{"formula": "monoclinic TmBiCl6", "sg": "C2", "xc": "r2SCAN+rVV10 shifted to the HSE06 gap", "zero-frequency electronic refractive index": 1.91, "high-frequency dielectric constant": 3.64, "refractive index at 589 nm": 1.96, "birefringence Δn at long wavelengths": 0.063, "optical birefringence at 589 nm": 0.070, "Abbe's number": 24}
{"formula": "orthorhombic BiCu3O2(SeO3)2I", "sg": "Pmmn", "xc": "HSE06", "computed direct band gap [eV]": 2.61, "computed band gap with SOC [eV]": 2.35}
{"formula": "monoclinic Ca2ScZrAs4", "sg": "P2/m", "xc": "r²SCAN", "mean interband ε″ (800–2500 nm)": 14}
{"formula": "orthorhombic CsAuPaTe3", "sg": "Cmcm", "xc": "r2SCAN+rVV10 shifted to the HSE06 gap", "zero-frequency electronic refractive index": 2.67, "high-frequency dielectric constant": 7.12, "refractive index at 589 nm": 2.95, "birefringence Δn at long wavelengths": 0.281, "optical birefringence at 589 nm": 0.433, "photon energy hν at the 1 per micron onset of direct absorption [eV]": 1.77}
{"formula": "rhombohedral Mg2Pd3Sn", "sg": "R-3m", "case": "119Sn Mössbauer spectrum", "xc": "r²SCAN", "Sn Mössbauer isomer shift with respect to CaSnO3 or SnO2 [mm/s]": 1.61, "Mössbauer quadrupole splitting of tin [mm/s]": 1.58, "Vzz(Sn) [×10²¹ V/m²]": -19.1, "Sn-site field-gradient asymmetry parameter": 0.00}
{"formula": "Y2Zr", "sg": "C2/m", "xc": "r²SCAN", "distance between nearest zirconium atoms [Å]": 3.15, "distance between nearest yttrium atoms [Å]": 3.25, "dNN(Y–Zr) [Å]": 3.31}
{"formula": "rhombohedral Hf2CS", "sg": "R3m", "xc": "r²SCAN", "DOS at the Fermi level [per eV per atom]": 0.084}
{"formula": "FeNi5Al6", "sg": "Cmmm", "xc": "r²SCAN", "mean atomic volume [Å^3/atom]": 12}
{"formula": "InHf4N3", "sg": "P63/mmc", "xc": "r²SCAN", "dNN(Hf–N) [Å]": 2.22, "dNN(In–Hf) [Å]": 3.08}
{"formula": "monoclinic Fr2VSe2S", "sg": "C2/m", "xc": "r2SCAN+rVV10", "dNN(V–S) [Å]": 2.23, "dNN(V–Se) [Å]": 2.28, "dNN(Fr–Se) [Å]": 3.63}
{"formula": "trigonal LiDyTe2", "sg": "P-3m1", "xc": "r2SCAN+rVV10", "ΔEf [eV/atom]": -1.5}
{"formula": "orthorhombic AgZn6Ga2", "sg": "Immm", "xc": "r²SCAN", "average net Bader charge per Ag atom [e]": -0.45, "average net Bader charge per Zn atom [e]": 0.13, "average net Bader charge per Ga atom [e]": -0.17}